Calculated properties

We ran r²SCAN on a (101) slab of Ba3Ca4 (I4/mmm) (9.2 Å film) and found that its mean NN distance is 3.950 Å, its vertical distance between the film's topmost and bottommost nuclei is 8.419 Å and its minimum nearest-neighbour distance is 3.756 Å.
We ran HSE03 on a V(Mo)^{×} center (site 2 of 2) in Mo2Rh5Co (Amm2) (32-atom cell) and found that its density of states N(E) averaged over approximately EF ± 0.4 eV is 0.531 states/eV per atom, its spin polarization P close to the Fermi level is 0.62 %, its net spin magnetic moment per cell is 9.695 μ_B and its maximum spin magnetic moment on a single atom is 2.351 μ_B.
When V2NiCu (P4/mmm) is calculated with HSE, the calculated bandgap is 0.0 eV.
When a (100) slab of MgVGe (P4/nmm) (3.8 Å film) is calculated with GGA-PBEsol, the surface energy γ is 1.6 J/m2.
When a (001) slab of CrRh2Te4 (C2/m) (5.9 Å film) is calculated with r²SCAN, the calculated bandgap is 0.0 eV.
We ran HSE on In6TeO12 (R-3) and found that its calculated largest gap near EF is 2.846 eV and its calculated HOMO-LUMO gap is 2.846 eV.
We ran GGA-PBEsol on a (10-10) slab of Ti2GaN (P6_3/mmc) (10.3 Å film) and found that its surface energy γ is 2.8 J/m2.
When KAuBr3 (C2/m) is calculated with r²SCAN+SOC, the CBM effective mass is 0.33 m₀.
We ran r²SCAN on Sc5Pd4Zn (P4/mmm) and found that its calculated bandgap is 0.0 eV.
We ran HISS on MgZn4Se4Te (Cm) and found that its calculated bandgap is 2.6 eV.
We ran r²SCAN+D3(BJ)-ATM on the (100) surface of SrRuSb2 (P4/nmm) (8.7 Å film) and found that its surface energy γ is 1.0 J/m2.
We ran MACE-MPA-0 (machine-learned potential) on Zr2Ni2Sb (P4/mbm) and found that its lowest zone-center optical phonon frequency (negative if imaginary) is 89.81 cm⁻¹.
When a Mo(V) center (4-fold site) in MgV4O10 (P-1) (1 in 8) is calculated with GGA-PBEsol, the density of states N(E) averaged over approximately EF ± 0.4 eV is 0.322 states/eV per atom, the spin polarization P close to the Fermi level is 76.44 %, the net spin magnetic moment per cell is 5 μ_B and the maximum spin magnetic moment on a single atom is 0.926 μ_B.
When NiNb2S4TeSe (P-1) is calculated with r²SCAN+D3(BJ), the alloy formation enthalpy from the C2/m parent compounds NiNb2S4Se2 and NiNb2S4Te2 is 0.116 meV/atom.
When Ca5Au2Sn (Fmmm) is calculated with TM, the density of states N(E) averaged over approximately EF ± 0.4 eV is 0.653 states/eV per atom.
We ran MS0 on a (100) slab of HgZn4S4Se (Imm2) (7.8 Å film) (remark: doubtful: it includes the strain energy of another functional's geometry) and found that its surface energy γ is 0.4 J/m2.